First-principles data

1. gas-phase reaction InCl3(CO) → InCl3 + CO: r2SCAN-D4//PBE0-D3(BJ) (remark: this method missed its lab check) bond dissociation energy at 298 K (as an enthalpy) 35.1 kJ mol⁻¹